HSE06 ΔSCF on r2SCAN geometries predicts that a Ga atom (with a share of the trapped electrons; neighbours O at 1.88, 1.92 and 1.93 Å; nearest metal Zn at 2.51 Å; 1.66 Å from the defect) at an O vacancy holding one H (charge -1; as H on metal; the missing O was bonded to 1 In, 1 Ga and 2 Zn; nearest metals Zn at 1.5 Å, Ga at 1.7 Å, Zn at 2.0 Å, In at 2.6 Å and Ga at 3.5 Å) in amorphous In-Ga-Zn oxide (In:Ga:Zn = 1:3:6) (remark: not checked against measurements; a learned potential made the glass; metals trap two of the electrons, and in HSE06 such forms are almost never as stable as charge +1; without the cell's charged background, about 0.2 eV higher per unit of positive charge) has a core-level Ga 2p binding-energy shift (relative to its element's mean in the defect-free film) of -0.48 eV.
r2SCAN ΔSCF predicts that a Ga atom (with a share of the trapped electrons; neighbours O at 1.88, 1.89 and 2.01 Å; nearest metal Zn at 2.39 Å; 3.34 Å from the defect) at interstitial H (charge -1; as a hydroxyl; nearest metals Ga at 2.5 Å, Zn at 2.6 Å, Ga at 2.7 Å, Zn at 2.7 Å and Zn at 2.9 Å) in amorphous gallium-zinc oxide (2:1 Ga:Zn) (remark: not checked against measurements; a learned potential made the glass; metals trap two of the electrons; includes a lasting rearrangement of the glass; without the cell's charged background, about 0.2 eV higher per unit of positive charge) has a core-level Ga 2p binding-energy shift (relative to its element's mean in the defect-free film) of -0.83 eV.
r2SCAN ΔSCF predicts that a Ga atom (with a share of the trapped electrons; neighbours O at 1.88, 1.89 and 1.98 Å; nearest metal Ga at 2.60 Å; 1.68 Å from the defect) at an O vacancy (charge 0; the missing O was bonded to 1 In and 2 Ga; nearest metals Ga at 1.5 Å, Ga at 1.7 Å, In at 2.7 Å, Ga at 3.3 Å and Zn at 3.6 Å) in amorphous mixed oxide of indium, gallium and zinc in the atomic proportions 3:2:1 (remark: not checked against measurements; a learned potential made the glass) has a core-level Ga 2p binding-energy shift (relative to its element's mean in the defect-free film) of -0.38 eV.
HSE06 ΔSCF on r2SCAN geometries predicts that a Ga atom (with a share of the trapped electrons; neighbours O at 1.84, 1.97 and 2.02 Å; nearest metal Zn at 2.58 Å; 1.48 Å from the defect) at an O vacancy with one H 2.3 Å away (charge -1; as H on metal; the missing O was bonded to 1 In and 2 Ga; the metals nearest to the vacant site are Ga at 1.5 Å, Zn at 1.6 Å, Zn at 2.3 Å, Ga at 2.5 Å and Ga at 3.0 Å) in amorphous-phase InGaZnO4 (remark: not checked against measurements; a learned potential made the glass; metals trap two of the electrons, and in HSE06 such forms are almost never as stable as charge +1; without the cell's charged background, about 0.2 eV higher per unit of positive charge) has a core-level Ga 2p binding-energy shift (relative to its element's mean in the defect-free film) of -0.55 eV.
r2SCAN ΔSCF gives a Ga atom (with a share of the trapped electrons; neighbours O at 1.84, 1.86 and 1.94 Å; nearest metal Zn at 2.65 Å; 1.41 Å from the defect) at an O vacancy (charge 0; the missing O was bonded to 1 In, 1 Ga and 2 Zn; nearest metals Ga at 1.4 Å, Zn at 1.6 Å, Zn at 1.7 Å, In at 2.7 Å and Zn at 3.3 Å) in amorphous mixed oxide of indium, gallium and zinc in the atomic proportions 5:1:6 (remark: not checked against measurements; a learned potential made the glass) a core-level Ga 2p binding-energy shift (relative to its element's mean in the defect-free film) of 0.01 eV.
PBEsol ΔSCF on HSE06 geometries gives a Ga atom (bonded to 3 N at 1.85 to 1.87 Å; 0.0 Å from the defect's centre; 1.1 Å into the GaN from the interface at the Ga face (0001) of GaN) at a Ga dangling bond (backed by three N) (charge +1; 1.1 Å into the GaN from the interface at the Ga face (0001) of GaN) in a stack of SiO2 on polar-face GaN (remark: atoms' shifts narrowly missed their lab check; one small model of the interface) a core-level Ga 2p binding-energy shift (relative to the same atom without the defect) of 1.75 eV, an initial-state part of the Ga 2p shift (relative to the same atom without the defect) of 1.79 eV and a final-state (screening) part of the Ga 2p shift (relative to the same atom without the defect) of -0.04 eV.
LAK ΔSCF on r2SCAN geometries gives a Ga atom (neighbours O at 1.80, 1.80, 1.87 and 1.88 Å; nearest metal Zn at 2.73 Å; 3.31 Å from the defect) at interstitial H (charge +1; as a hydroxyl; nearest metals Zn at 2.4 Å, Zn at 2.4 Å, Zn at 2.6 Å, Ga at 2.7 Å and Zn at 2.7 Å) in amorphous gallium-zinc oxide (1:1 Ga:Zn) (remark: not checked against measurements; a learned potential made the glass; includes a lasting rearrangement of the glass; without the cell's charged background, about 0.2 eV higher per unit of positive charge) a core-level Ga 2p binding-energy shift (relative to its element's mean in the defect-free film) of -0.39 eV.
HSE06 ΔSCF on r2SCAN geometries predicts that a Ga atom (neighbours O at 1.84, 1.89, 1.91 and 2.24 Å; H at 1.66 Å; nearest metal Ga at 2.98 Å; 1.66 Å from the defect) at an O vacancy holding one H (charge +1; as H on metal; the missing O was bonded to 2 In and 1 Ga; nearest metals Ga at 1.7 Å, In at 2.2 Å, In at 2.3 Å, In at 3.6 Å and In at 3.7 Å) in amorphous In-Ga oxide (In:Ga = 1:1) (remark: not checked against measurements; a learned potential made the glass; without the cell's charged background, about 0.2 eV higher per unit of positive charge) has a core-level Ga 2p binding-energy shift (relative to its element's mean in the defect-free film) of 0.04 eV.
LAK ΔSCF on r2SCAN geometries predicts that a Ga atom (with a share of the trapped electrons; neighbours O at 1.89, 1.91 and 1.96 Å; nearest metal Ga at 2.50 Å; 1.57 Å from the defect) at an O vacancy (charge 0; the missing O was bonded to 3 Ga; nearest metals Ga at 1.6 Å, Ga at 1.6 Å, Ga at 2.9 Å, Zn at 3.7 Å and Ga at 3.7 Å) in amorphous Ga-Zn oxide (Ga:Zn = 5:1) (remark: not checked against measurements; a learned potential made the glass) has a core-level Ga 2p binding-energy shift (relative to its element's mean in the defect-free film) of -0.96 eV.
r2SCAN ΔSCF predicts that a Ga atom (with a share of the trapped electrons; neighbours O at 1.83, 2.02 and 2.05 Å; nearest metal Zn at 2.37 Å; 1.56 Å from the defect) at an O vacancy holding one H (charge -1; as H on metal; the missing O was bonded to 2 Ga and 1 Zn; nearest metals Ga at 1.6 Å, Zn at 1.7 Å, Ga at 1.9 Å, Ga at 2.9 Å and Zn at 3.4 Å) in amorphous mixed oxide of indium, gallium and zinc in the atomic proportions 1:3:2 (remark: not checked against measurements; a learned potential made the glass; it may ionize in a larger cell; metals trap two of the electrons, and in HSE06 such forms are almost never as stable as charge +1; without the cell's charged background, about 0.2 eV higher per unit of positive charge) has a core-level Ga 2p binding-energy shift (relative to its element's mean in the defect-free film) of -0.90 eV.
r2SCAN ΔSCF gives a defect pair of Al-site Ga and Al-site Zr in corundum (alumina) (charge -1, atom: Ga with 3 O at 1.92 Å, part of the defect) (remark: such values missed their lab check, which had only other elements) a core-level Ga 2p binding-energy shift (relative to Ga on Al's site at charge 0) of -2.12 eV, an initial-state part of the Ga 2p shift (relative to Ga on Al's site at charge 0) of -1.48 eV and a final-state (screening) part of the Ga 2p shift (relative to Ga on Al's site at charge 0) of -0.64 eV.
HSE06 ΔSCF on r2SCAN geometries predicts that P-site Se in zincblende gallium phosphide (F-43m, cubic) (charge +1, atom: Ga with 3 P at 2.34 Å and 1 Se at 2.52 Å, 2.5 Å from the defect) (remark: such values missed their lab check, which had only other elements; one k-point can split like atoms by about 0.3 eV) has a core-level Ga 2p binding-energy shift (relative to the perfect crystal) of 0.64 eV.
PBEsol ΔSCF on r2SCAN geometries predicts that a defect pair of Zr-site Ga and Zr-site Si in monoclinic zirconia (charge -1, atom: Ga with 6 O at 1.92 to 2.09 Å, part of the defect) (remark: such values missed their lab check, which had only other elements) has a core-level Ga 2p binding-energy shift (relative to Ga on Zr's site at charge -1) of -0.07 eV.
r2SCAN ΔSCF predicts that a Ga atom (neighbours O at 1.89, 1.96, 1.98 and 2.08 Å; H at 1.63 Å; nearest metal Ga at 2.96 Å; 1.63 Å from the defect) at an O vacancy with one H 3.9 Å away (charge -1; as H on metal; the missing O was bonded to 1 Ga and 3 Zn; the metals nearest to the vacant site are Zn at 1.5 Å, Zn at 1.6 Å, Zn at 1.8 Å, Zn at 2.0 Å and Zn at 3.3 Å) in amorphous gallium-zinc oxide (1:2 Ga:Zn) (remark: not checked against measurements; a learned potential made the glass; metals trap two of the electrons, and in HSE06 such forms are almost never as stable as charge +1; without the cell's charged background, about 0.2 eV higher per unit of positive charge) has a core-level Ga 2p binding-energy shift (relative to its element's mean in the defect-free film) of 0.02 eV.
r2SCAN ΔSCF predicts that a Ga atom (neighbours O at 1.92, 1.94, 2.00 and 2.01 Å; H at 1.56 Å; nearest metal Ga at 2.89 Å; 1.56 Å from the defect) at interstitial H (charge -1; as H on metal; nearest metals Ga at 1.6 Å, In at 2.5 Å, Ga at 2.7 Å, Ga at 2.8 Å and In at 3.5 Å) in amorphous indium-gallium oxide (1:2 In:Ga) (remark: not checked against measurements; a learned potential made the glass; usually not the lowest form at this charge; includes a lasting rearrangement of the glass; without the cell's charged background, about 0.2 eV higher per unit of positive charge) has a core-level Ga 2p binding-energy shift (relative to its element's mean in the defect-free film) of -0.47 eV.
PBEsol ΔSCF on HSE06 geometries gives a Ga atom (bonded to 3 N at 1.92 to 1.95 Å and 1 O at 1.97 Å; 4.0 Å from the defect's centre; 0.9 Å into the GaN from the interface at the Ga face (0001) of GaN) at an O vacancy (charge +2; 2.5 Å into the amorphous HfO2 from the interface at the Ga face (0001) of GaN) in a stack of GaN(0001)–HfO2 interface structure (remark: atoms' shifts narrowly missed their lab check; one small model of the interface) a core-level Ga 2p binding-energy shift (relative to the same atom without the defect) of 0.57 eV, an initial-state part of the Ga 2p shift (relative to the same atom without the defect) of 0.57 eV and a final-state (screening) part of the Ga 2p shift (relative to the same atom without the defect) of 0.00 eV.
HSE06 ΔSCF on r2SCAN geometries predicts that a defect pair of In-site Ga and In-site Zr in bixbyite indium oxide (charge +1, on the In site with 6 O at 2.18 Å and the In site with 6 O at 2.13 to 2.23 Å, atom: Ga with 6 O at 2.02 to 2.11 Å, part of the defect) (remark: such values missed their lab check, which had only other elements) has a core-level Ga 2p binding-energy shift (relative to Ga on In's site at charge 0) of 0.33 eV.
HSE06 ΔSCF on r2SCAN geometries gives a Ga atom (neighbours O at 1.86, 1.87 and 1.90 Å; H at 1.57 Å; nearest metal Zn at 2.99 Å; 1.57 Å from the defect) at an O vacancy holding two H (charge +2; as one H on metal and a hydroxyl; the missing O was bonded to 2 Ga and 1 Zn; nearest metals Ga at 1.6 Å, Zn at 2.7 Å, Ga at 2.8 Å, Ga at 2.8 Å and Ga at 3.1 Å) in amorphous mixed oxide of indium, gallium and zinc in the atomic proportions 1:2:1 (remark: not checked against measurements; a learned potential made the glass; without the cell's charged background, about 0.2 eV higher per unit of positive charge) a core-level Ga 2p binding-energy shift (relative to its element's mean in the defect-free film) of 0.16 eV.
r2SCAN ΔSCF predicts that a Ga atom (neighbours O at 1.86, 1.90, 1.90, 1.91 and 2.05 Å; nearest metal Ga at 2.67 Å; 2.1 Å from the defect) at an O vacancy (charge +2; the missing O was bonded to 3 Ga; nearest metals Ga at 2.1 Å, Ga at 2.5 Å, Ga at 2.8 Å, Ga at 3.1 Å and Ga at 3.2 Å) in amorphous indium-gallium oxide (1:5 In:Ga) (remark: not checked against measurements; a learned potential made the glass; without the cell's charged background, about 0.2 eV higher per unit of positive charge) has a core-level Ga 2p binding-energy shift (relative to its element's mean in the defect-free film) of 0.00 eV.
HSE06 ΔSCF on r2SCAN geometries predicts that a Ga atom (neighbours O at 1.81, 1.81, 1.91 and 2.00 Å; nearest metal In at 2.85 Å; 2.14 Å from the defect) at an O vacancy (charge +2; the missing O was bonded to 2 In and 1 Ga; nearest metals Ga at 2.1 Å, In at 2.4 Å, In at 2.4 Å, Zn at 2.9 Å and In at 3.5 Å) in amorphous mixed oxide of indium, gallium and zinc in the atomic proportions 10:1:1 (remark: not checked against measurements; a learned potential made the glass; without the cell's charged background, about 0.2 eV higher per unit of positive charge) has a core-level Ga 2p binding-energy shift (relative to its element's mean in the defect-free film) of 0.40 eV.
r2SCAN ΔSCF on HSE06 geometries gives a Ga atom (bonded to 1 H at 1.92 Å and 4 N at 1.96 to 2.02 Å; bonded to the added H; 5.8 Å into the Al0.25Ga0.75N from the interface at the metal face (0001) of Al0.25Ga0.75N) at interstitial H (charge -1; 5.1 Å into the Al0.25Ga0.75N from the interface at the metal face (0001) of Al0.25Ga0.75N) in a stack of Si3N4 on polar-face Al0.25Ga0.75N (remark: atoms' shifts narrowly missed their lab check; one small model of the interface) a core-level Ga 2p binding-energy shift (relative to the same atom without the defect) of -0.66 eV.
HSE06 ΔSCF on r2SCAN geometries gives the metal atom (of those within 4 Å) whose 1s level changes most at an O vacancy (charge +2) in amorphous In-Ga oxide (In:Ga = 3:1) (remark: not checked against measurements; a learned potential made the glass; without the cell's charged background, about 0.2 eV higher per unit of positive charge; some sites aren't minima in HSE06; some sites include a lasting rearrangement of the glass) a core-level Ga 2p binding-energy shift (relative to its element's mean in the defect-free film, mean over 8 sites where that is Ga) of 0.15 eV, a core-level Ga 2p binding-energy shift (relative to its element's mean in the defect-free film, lowest of 8 sites where that is Ga) of -0.64 eV, a core-level Ga 2p binding-energy shift (relative to its element's mean in the defect-free film, highest of 8 sites where that is Ga) of 0.58 eV, a core-level Ga 2p binding-energy shift (relative to its element's mean in the defect-free film, mean over the 5 sites where it's bonded to 4 O) of 0.17 eV, a core-level Ga 2p binding-energy shift (relative to its element's mean in the defect-free film, mean over the 3 sites where it's bonded to 5 O) of 0.12 eV and a core-level In 3d binding-energy shift (relative to its element's mean in the defect-free film, mean over 27 sites where that is In) of 0.41 eV.
LAK ΔSCF on r2SCAN geometries gives a Ga atom (neighbours O at 1.87, 1.88 and 1.93 Å; H at 1.53 Å; nearest metal Ga at 3.02 Å; 1.53 Å from the defect) at an O vacancy with one H 3.0 Å away (charge -1; as H on metal; the missing O was bonded to 2 Ga and 1 Zn; the metals nearest to the vacant site are Zn at 1.8 Å, In at 2.0 Å, In at 2.5 Å, Ga at 3.3 Å and Ga at 3.5 Å) in amorphous In-Ga-Zn oxide (In:Ga:Zn = 2:3:1) (remark: not checked against measurements; a learned potential made the glass; metals trap two of the electrons, and in HSE06 such forms are almost never as stable as charge +1; includes a lasting rearrangement of the glass; without the cell's charged background, about 0.2 eV higher per unit of positive charge) a core-level Ga 2p binding-energy shift (relative to its element's mean in the defect-free film) of 0.14 eV.
LAK ΔSCF on r2SCAN geometries gives a Ga atom (with a share of the trapped electrons; neighbours O at 1.83, 1.88 and 1.97 Å; nearest metal Ga at 2.42 Å; 1.53 Å from the defect) at an O vacancy (charge 0; the missing O was bonded to 2 Ga and 1 Zn; nearest metals Ga at 1.3 Å, Ga at 1.5 Å, Zn at 2.6 Å, Zn at 3.1 Å and Zn at 3.1 Å) in amorphous gallium-zinc oxide (1:5 Ga:Zn) (remark: not checked against measurements; a learned potential made the glass) a core-level Ga 2p binding-energy shift (relative to its element's mean in the defect-free film) of -0.49 eV.
HSE06 ΔSCF gives a Ga atom (bonded to 3 O at 1.76 to 1.80 Å; 1.8 Å from the defect's centre; 2.7 Å into the amorphous InGaZn4O7 from the interface) at an O vacancy (charge +2; 2.0 Å into the amorphous InGaZn4O7 from the interface) in a stack of amorphous HfO2 on an amorphous InGaZn4O7 substrate (remark: atoms' shifts narrowly missed their lab check; one small model of the interface; includes a wider rearrangement of the stack; atoms move off their sites) a core-level Ga 2p binding-energy shift (relative to the mean line inside the amorphous InGaZn4O7 without the defect) of 0.71 eV.
PBEsol ΔSCF on r2SCAN geometries gives As-site Te in zincblende gallium arsenide (F-43m, cubic) (charge +1, atom: Ga with 3 As at 2.43 Å and 1 Te at 2.68 Å, 2.7 Å from the defect) (remark: such values missed their lab check, which had only other elements; one k-point can split like atoms by about 0.3 eV) a core-level Ga 2p binding-energy shift (relative to the perfect crystal) of 0.43 eV.
PBEsol ΔSCF on HSE06 geometries gives a Ga atom (bonded to 3 N at 1.86 to 1.87 Å; 2.4 Å from the defect's centre; 0.8 Å into the GaN from the interface at the Ga face (0001) of GaN) at an N vacancy (charge +3; 1.6 Å into the GaN from the interface at the Ga face (0001) of GaN) in a stack of pseudomorphic Al0.25Ga0.75N on GaN(0001) (remark: atoms' shifts narrowly missed their lab check; one small model of the interface; the alloy is an ordered stand-in; a final state kept from drawing electrons into an empty level) a core-level Ga 2p binding-energy shift (relative to the same atom without the defect) of 1.70 eV, an initial-state part of the Ga 2p shift (relative to the same atom without the defect) of 1.94 eV and a final-state (screening) part of the Ga 2p shift (relative to the same atom without the defect) of -0.24 eV.
r2SCAN ΔSCF on HSE06 geometries gives a Ga atom (bonded to 5 O at 1.85 to 2.03 Å; 3.6 Å from the defect's centre; 2.3 Å into the amorphous InGaZnO4 from the interface) at Sn on Ga's site with added H (charge +2; 1.1 Å into the amorphous InGaZnO4 from the interface) in a stack of amorphous Al2O3 on an amorphous InGaZnO4 substrate (remark: atoms' shifts narrowly missed their lab check; one small model of the interface; includes a wider rearrangement of the stack) a core-level Ga 2p binding-energy shift (relative to the same atom without the defect) of 0.57 eV.
r2SCAN ΔSCF predicts that a Ga atom (neighbours O at 1.83, 1.84 and 1.85 Å; H at 1.63 Å; nearest metal Ga at 3.07 Å; 1.63 Å from the defect) at an O vacancy holding one H (charge +1; as H on metal; the missing O was bonded to 1 In, 1 Ga and 2 Zn; nearest metals Ga at 1.8 Å, Zn at 2.2 Å, In at 2.5 Å, Zn at 2.9 Å and Ga at 3.2 Å) in amorphous mixed oxide of indium, gallium and zinc in the atomic proportions 1:1:2 (remark: not checked against measurements; a learned potential made the glass; without the cell's charged background, about 0.2 eV higher per unit of positive charge) has a core-level Ga 2p binding-energy shift (relative to its element's mean in the defect-free film) of 0.20 eV.